DFT results

Calculations on a normal As-As bond close to the interface between Al₂O₃ and the As-terminated GaAs(001) surface (1.5 Å into the GaAs from interface 2, the lower As-terminated (001) face of GaAs against Al2O3, total charge 0, reaction: As-As + H2O → As-OH + H-As) with r2SCAN+rVV10 (remark: one path at one site in one model; may include a change elsewhere in the stack; not checked against measurements) yield an EFS − EIS of 1.14 eV.
With HSE, we obtain for a Ga dangling bond backed by two As atoms and one O atom near the Al₂O₃ interface with the cation-terminated (001) face of In₀.₅Ga₀.₅As (0.5 Å into the In0.5Ga0.5As from interface 1, the upper cation-terminated (001) face of In0.5Ga0.5As against Al2O3, total charge 0, reaction: among the atoms of Ga• + HCl, a step that breaks As-In, In-O, O-Al and Cl-H and forms In-O, In-Cl, Ga-H and Al-O) (remark: one path at one site in one model; the reactants have a lower arrangement; not checked against measurements) an EFS − EIS of -0.52 eV.
With r2SCAN+rVV10, we obtain for V_O near the interface of HfO₂/SiO₂ on Si₀.₇₅Ge₀.₂₅(001) pseudomorphically strained to Si (0.3 Å into the Si0.75Ge0.25 from interface 1, the upper (001) face of Si0.75Ge0.25 against SiO2, total charge 0, reaction: Si-Si + H2S → Si-SH + H-Si) (remark: one path at one site in one model; an end point may not be fully relaxed; the path dips below its end; not checked against measurements) an EFS − EIS of 1.47 eV.
Calculations on a germanium dangling bond with two Si back-bonds and one Ge back-bond near the SiO₂/Si₀.₅Ge₀.₅(001) interface, Si₀.₅Ge₀.₅ relaxed (0.5 Å into the Si0.5Ge0.5 from interface 2, total charge 0, reaction: Ge-H → bare Ge + H in a nearby bond) with HISS (remark: one path at one site in one model; the products have a lower arrangement; the same calculation in HSE06 missed its lab check) yield an EFS − EIS of 2.15 eV.
With HSE, we obtain for an O vacancy near the interface of SiO₂ on polar 4H-SiC surfaces (3.5 Å into the amorphous SiO2 from interface 1, the Si face, (0001), of 4H-SiC against SiO2, total charge 0, reaction: Si-Si + a free H atom → Si• + H-Si, or a bridge of H) (remark: one path at one site in one model; the start is hardly a minimum; the reactants have a lower arrangement; the products have a lower arrangement; not checked against measurements) an EFS − EIS of -2.07 eV.
Calculations on a regular Si–O bond near the SiO₂/Si₀.₇₅Ge₀.₂₅(001) interface, with the Si₀.₇₅Ge₀.₂₅ strained to Si (0.8 Å into the amorphous SiO2 from interface 1, total charge 0, reaction: among the atoms of Si-O + HCl, a step that breaks Cl-H and forms Si-Cl and O-H) with HSE (remark: one path at one site in one model; not checked against measurements) yield an EFS − EIS of 1.18 eV.